Simulation summary

V4OF11 [C2] by r2SCAN+U => net moment 0.06 μB per atom
Cs3CoF5 [I4/mcm] by r2SCAN+U => net moment 0.33 μB per atom
Ba4PtSn [C2/c] by r2SCAN => net moment 0.07 μB per atom
RaMn2Sb2 [I4/mmm] by r2SCAN+rVV10 => net moment 0.00 μB per atom
InMo4O6 [P4/mbm] by r2SCAN+U => net moment 0.00 μB per atom
Ca2MnIr3 [R-3m] by r2SCAN => net moment 0.00 μB per atom
Zr4Co3Si [Pm] by r2SCAN => net moment 0.07 μB per atom
Mn4InGeC2 [P-6m2] by r2SCAN => net moment 0.00 μB per atom
V4O3F9 [P1] by r2SCAN+U => net moment 0.31 μB per atom
Li2CuFeO4 [P2/m] by r2SCAN+U => net moment 0.00 μB per atom
Ba2Cu3In [Fmmm] by r2SCAN => net moment 0.05 μB per atom
Ce5Cr2S12 [C2/m] by r2SCAN => net moment 0.42 μB per atom
Cs2TlCu2Cl6 [C2/m] by r2SCAN+rVV10 => net moment 0.09 μB per atom
Cr2IrN [R3m] by r2SCAN => net moment 0.00 μB per atom
MoPt6In [P4/mmm] by r2SCAN => net moment 0.14 μB per atom
TaV5Mo2 [I4/mmm] by r2SCAN => net moment 0.28 μB per atom
CrCu7 [Fm-3m] by r2SCAN => net moment 0.53 μB per atom
Mn2FeIr [I-4m2] by r2SCAN => net moment 0.80 μB per atom
CoPdSi [P4/nmm] by r2SCAN => net moment 0.10 μB per atom
Fe3PdPt6 [P2_1/m] by r2SCAN => net moment 1.21 μB per atom
V6MnSi [Pm-3] by r2SCAN => net moment 0.01 μB per atom
Ca2AgF6 [P-1] by r2SCAN => net moment 0.11 μB per atom
Ca3LaCo8P8 [P4/mmm] by r2SCAN => net moment 0.29 μB per atom
BaYAl [Cmcm] by r2SCAN+rVV10 => net moment 0.00 μB per atom